Simulation summary

Compound; Symmetry; Case; Functional; Remark; Result
NiPdPt3Fe5 (110) surface; P4mm; 3.8 Å slab; hybrid DFT (HSE06); -; "electron spin polarization in an energy window around E_F -43.51 %; maximum atom-resolved spin moment 3.529 μ_B"
Co4MoNb; P-6m2; Zn-for-Co substitution (site 2 of 3), substituted fraction x = 1/24; DFT (r2SCAN); -; "electron spin polarization in an energy window around E_F -32.33 %; total spin moment per cell 42.01 μ_B; maximum atom-resolved spin moment 1.822 μ_B"
Fe3Sr4LiO12; Im-3m; -; DFT (r2SCAN); doubtful; electron spin polarization in an energy window around E_F -25.41 %
Fe2YGeP; I4mm; neutral Fe-on-P antisite defect, 25-atom host supercell; DFT (r2SCAN); doubtful; "electron spin polarization in an energy window around E_F 1.19 %; total spin moment per cell 6.765 μ_B; maximum atom-resolved spin moment 2.485 μ_B"
Ga5FeRu4 (110) surface; P4/mmm; 4.2 Å slab; hybrid DFT (HSE06); doubtful; electron spin polarization in an energy window around E_F -19.66 %
RuLi2Br6; P-31m; isolated sheet, 1 layer thick; r²SCAN+D3(BJ); -; "electron spin polarization in an energy window around E_F -100 %; maximum atom-resolved spin moment 1.470 μ_B"
hexagonal InNi3; -; Nb-for-In substitution, substituted fraction x = 1/6; DFT (r2SCAN); doubtful: the average over energy may be far from the value at the Fermi level itself, and can even change the other way; electron spin polarization in an energy window around E_F -16.02 %
gamma2-Al8Mn5; R3m; -; DFT (PBEsol); doubtful: the cells may be in different spin or electronic states, so their differences needn't come from the stated change; "electron spin polarization in an energy window around E_F -9.85 %; maximum atom-resolved spin moment 0.862 μ_B"
Rh7Yb4Ge6; Im-3m; neutral missing Rh atom (4-fold site), 34-atom host supercell; DFT (PBEsol); -; "electron spin polarization in an energy window around E_F -15.72 %; maximum atom-resolved spin moment 0.214 μ_B"
Mn2BaPAs; I4mm; -; BEEF-vdW; -; "electron spin polarization in an energy window around E_F -20.03 %; maximum atom-resolved spin moment 1.984 μ_B"
GdCrO4; I41/amd; (110) surface, 10.1 Å film; DFT (PBEsol); -; "electron spin polarization in an energy window around E_F 98.17 %; maximum atom-resolved spin moment 6.888 μ_B"
VHf2Se2S4; C2/m; -; r²SCAN+rVV10; -; "electron spin polarization in an energy window around E_F 73.61 %; maximum atom-resolved spin moment 1.280 μ_B; mixing enthalpy with respect to P-31m VHf2Se6 and P-31m VHf2S6 1.505 meV atom⁻¹"
TaSnPtS6; P1; V substituting for Ta, 1 in 4; r²SCAN+rVV10; -; "electron spin polarization in an energy window around E_F -2.33 %; total spin moment per cell 2.027 μ_B; maximum atom-resolved spin moment 2.087 μ_B"
CoF2; Pa-3; neutral F vacancy, 24-atom cell; DFT (r2SCAN); not the ground state; "electron spin polarization in an energy window around E_F -99.98 %; total spin moment per cell 23 μ_B; maximum atom-resolved spin moment 2.701 μ_B"
Ru4VGe3; I4/mmm; -; r²SCAN+D3(BJ)-ATM; doubtful; electron spin polarization in an energy window around E_F 60.14 %
Ga4Co2Fe; I4/mmm; -; DFT (PBEsol); -; "electron spin polarization in an energy window around E_F -3.05 %; maximum atom-resolved spin moment 0.591 μ_B"
Cu3NiCo2; P3m1; -; DFT (PBEsol); doubtful: the cells may be in different spin or electronic states, so their differences needn't come from the stated change; electron spin polarization in an energy window around E_F -47.12 %
BaMnIrAs2; I-4m2; (100) surface, 7.9 Å film; DFT (r2SCAN); "not the ground state; doubtful"; electron spin polarization in an energy window around E_F 4.97 %
AlFeRuMn; R3m; neutral missing Fe atom, 32-atom host supercell; DFT (PBEsol); -; "electron spin polarization in an energy window around E_F -3.97 %; total spin moment per cell 0.512 μ_B; maximum atom-resolved spin moment 2.450 μ_B"
Al4Cu5Co (010) surface; C2/m; 5.9 Å slab; hybrid DFT (HSE06); doubtful; electron spin polarization in an energy window around E_F -10.93 %
Pt6Cr2B; Fm-3m; -; DFT (PBEsol); -; "electron spin polarization in an energy window around E_F 80.50 %; modulus of rigidity (Hill average) 63.06 GPa; Young's modulus E in the Hill approximation 173.9 GPa; elastic stiffness constant C11 332.9 GPa; elastic stiffness constant C12 192.5 GPa; elastic stiffness constant C44 58.69 GPa"
FeMnBr4; R-3m; neutral missing Br atom (next to 3 Fe), 24-atom host supercell; rVV10; -; "electron spin polarization in an energy window around E_F -98.97 %; total spin moment per cell 35 μ_B; maximum atom-resolved spin moment 4.508 μ_B"
Mn4ZrCaSi4; P4/mmm; Al-for-Si substitution (site 2 of 2), substituted fraction x = 1/16; hybrid DFT (HSE06); doubtful: the average over energy may be far from the value at the Fermi level itself, and can even change the other way; electron spin polarization in an energy window around E_F -24.39 %
Al2NiO4; I41/amd; Na-for-Ni substitution, substituted fraction x = 1/4; DFT (r2SCAN); -; "electron spin polarization in an energy window around E_F -100 %; total spin moment per cell 7 μ_B; maximum atom-resolved spin moment 1.844 μ_B"
LiIrF6; R-3; Ca substituting for Li, 1 in 4; MS0; -; "electron spin polarization in an energy window around E_F -94.79 %; total spin moment per cell 7 μ_B; maximum atom-resolved spin moment 1.243 μ_B"
EuMg2; -; (10-10) thin film, ~11 Å thick, outermost Eu replaced by Sr; DFT (PBEsol); -; "electron spin polarization in an energy window around E_F 16.56 %; maximum atom-resolved spin moment 7.000 μ_B"
Co2Sr3O4Cl2 (101) surface; I4/mmm; 7.6 Å slab; DFT (PBEsol); doubtful; electron spin polarization in an energy window around E_F -85.30 %
BiSm2O2 (101) surface; I4/mmm; 11.3 Å slab; DFT (PBEsol); -; "electron spin polarization in an energy window around E_F 95.97 %; maximum atom-resolved spin moment 5.077 μ_B"
La5P4As; -; (001) thin film, approximately 11 Å thick, {110} in cubic notation, with neodymium replacing the outermost lanthanum; DFT (PBEsol); -; "electron spin polarization in an energy window around E_F 81.31 %; maximum atom-resolved spin moment 3.242 μ_B"
MnAu8Cu2; -; (110) film, about 8 Å thick (on the ordered crystal's own axes), with Hg for the outermost Au; WC; doubtful; electron spin polarization in an energy window around E_F -4.09 %
Ga3FeMg2 (10-10) surface; P63/mmc; 4.5 Å slab; DFT-LDA; doubtful; electron spin polarization in an energy window around E_F -22.71 %
GdH3; P-3c1; neutral Li interstitial, 24-atom host supercell; DFT (PBEsol); doubtful; electron spin polarization in an energy window around E_F -76.12 %